Q: What does r2SCAN give for FeMn6Ru5 (Immm, #71)?
A: The distance between the nearest iron and ruthenium atoms is 2.54 Å and the distance between the nearest manganese and ruthenium atoms is 2.60 Å.

Task: estimate the r2SCAN result for MgNi2Ir (Cmmm).
Answer: distance between the nearest magnesium and nickel atoms 2.59 Å and distance between the nearest nickel and iridium atoms 2.59 Å

Q: What does r²SCAN+U+rVV10 give for Cl6InPbV (P312, #149)?
A: The distance between the nearest vanadium and chlorine atoms is 2.40 Å, the distance between the nearest lead and chlorine atoms is 2.87 Å and the distance between the nearest indium and chlorine atoms is 3.11 Å.

Task: estimate the r2SCAN result for Al4MgPt3Sr2 (P-4m2, #115).
Answer: distance between the nearest platinum and aluminum atoms 2.55 Å, distance between the nearest magnesium and aluminum atoms 2.67 Å and distance between the nearest strontium and aluminum atoms 3.30 Å

Q: What does r2SCAN give for Ta4NbSn2 (R-3m)?
A: The distance between the nearest tantalum and niobium atoms is 2.71 Å, the distance between nearest tantalum atoms is 2.81 Å and the distance between the nearest tantalum and tin atoms is 2.87 Å.

Task: estimate the r²SCAN+rVV10 result for C6H6CdCl2N4 (P21/c).
Answer: distance between the nearest nitrogen and hydrogen atoms 1.02 Å, distance between the nearest carbon and hydrogen atoms 1.07 Å, distance between the nearest carbon and nitrogen atoms 1.33 Å, distance between the nearest hydrogen and chlorine atoms 2.13 Å and distance between the nearest cadmium and nitrogen atoms 2.33 Å

Task: estimate the r2SCAN result for Ca2Cu2Ge2Sr (R-3m, #166).
Answer: distance between the nearest copper and germanium atoms 2.56 Å, distance between the nearest calcium and germanium atoms 2.91 Å and distance between the nearest strontium and copper atoms 3.36 Å

Q: What does r2SCAN give for BaGe2PdRh (I-4m2, #119)?
A: The distance between the nearest palladium and germanium atoms is 2.46 Å, the distance between the nearest rhodium and germanium atoms is 2.46 Å and the distance between the nearest barium and germanium atoms is 3.48 Å.